Calculated properties

Q: What does r2SCAN+rVV10 give for NaPb2InCl6 in R3?
A: The Vzz at the Na nucleus is 0.22 ×10²¹ V/m², the EFG asymmetry parameter η at the Na site is 0.00, the absolute value of the nuclear quadrupole coupling constant of sodium is 0.560 MHz, the highest Na NQR frequency is 0.280 MHz, the Vzz at the In nucleus is 1.20 ×10²¹ V/m² and the EFG asymmetry parameter η at the In site is 0.00.

Task: estimate the r2SCAN meta-GGA result for HfPt in Pnma.
Answer: Vzz at the Hf nucleus -12.5 ×10²¹ V/m², EFG asymmetry parameter η at the Hf site 0.91, absolute value of the nuclear quadrupole coupling constant of hafnium 1018 MHz and highest Hf NQR frequency 199 MHz